[r2SCAN+rVV10] BaHgSe2 (space group Pmc21): ΔE_f = -1.36 eV/atom
[r2SCAN+rVV10] RbSiF5 (space group C2): ΔE_f = -3.40 eV/atom
[r2SCAN meta-GGA] Ca3Dy2O6 (space group C2/m): ΔE_f = -3.44 eV/atom
[HSE06 hybrid DFT] Ac2MgO4 (space group I4/mmm): ΔE_f = -3.09 eV/atom
[r2SCAN meta-GGA] LuScO3 (lutetium scandium oxide) (space group P63cm): ΔE_f = -3.81 eV/atom
[r2SCAN meta-GGA] Co3NiIr4As24 (space group R-3): ΔE_f = -0.36 eV/atom
[r2SCAN meta-GGA] Rb2CaHfO4 (space group P2/c): ΔE_f = -2.83 eV/atom
[r2SCAN meta-GGA] Hf7Rh2B10 (space group Cmmm): ΔE_f = -1.02 eV/atom
[r2SCAN meta-GGA] In3SbO6 (space group R-3): ΔE_f = -1.70 eV/atom
[r2SCAN+U] Sr2CaCrO6 (space group P21/c): ΔE_f = -2.61 eV/atom
[r2SCAN meta-GGA] MoO2 (space group I41/a): ΔE_f = -2.11 eV/atom [measured: MoO2 (P21/c): formation enthalpy = -583.7 kJ/mol (298 K, nonstoichiometric compound)]
[r2SCANh] Pb7CuTi15NbO40 (space group Cm): ΔE_f = -2.78 eV/atom
[r2SCAN meta-GGA] AgCu4ZnO8 (space group I-4m2): ΔE_f = -0.65 eV/atom
[r2SCAN meta-GGA] MgNb4O10 (space group P1): ΔE_f = -2.85 eV/atom
[r2SCAN meta-GGA] BeCN2 (space group Fddd): ΔE_f = -0.50 eV/atom
[r2SCAN meta-GGA] Si2O(BO3)2 (space group R-3): ΔE_f = -2.76 eV/atom
[HSEsol] Pt7IrO15F (space group R3): ΔE_f = -0.55 eV/atom
[r2SCAN+rVV10] Cd(SH)Cl (space group P63mc): ΔE_f = -0.77 eV/atom
[rev-vdW-DF2] BOBr (space group Pnma): ΔE_f = -1.55 eV/atom
[HSE06 hybrid DFT] Mg8Mo16PoO55 (space group P1): ΔE_f = -2.11 eV/atom
[r2SCAN meta-GGA] Ba2AlB4O9Cl (space group P42nm): ΔE_f = -2.94 eV/atom
[r2SCAN+rVV10] Ta7Te4Se9 (space group R3): ΔE_f = -0.76 eV/atom
[r2SCAN meta-GGA] Na2PtAu3 (space group R-3m): ΔE_f = -0.39 eV/atom
[r2SCAN+U+rVV10] Ni6Mo2Sb2O17 (space group P-1): ΔE_f = -1.50 eV/atom
[r2SCAN+rVV10] Ga2Al7As9 (space group P63cm): ΔE_f = -0.57 eV/atom
[r2SCAN meta-GGA] Sr11CaGdBi11Cu12S36 (space group Pm): ΔE_f = -1.12 eV/atom
[r2SCAN+rVV10] InCl (space group P4/nmm): ΔE_f = -0.98 eV/atom [measured: InCl (cubic, P213): formation enthalpy = -186 kJ/mol]
[r2SCAN meta-GGA] CsSc3Th2S6 (space group P-3m1): ΔE_f = -2.02 eV/atom
[r2SCAN meta-GGA] LiSi2BO6 (space group C2): ΔE_f = -2.81 eV/atom
[r2SCAN meta-GGA] MgRh2Ga (space group P63/mmc): ΔE_f = -0.46 eV/atom
[r2SCAN meta-GGA] WTc3 (space group P63/mmc): ΔE_f = 0.14 eV/atom
[r2SCAN meta-GGA] Ba3Rh2O9 (space group P63/mmc): ΔE_f = -1.76 eV/atom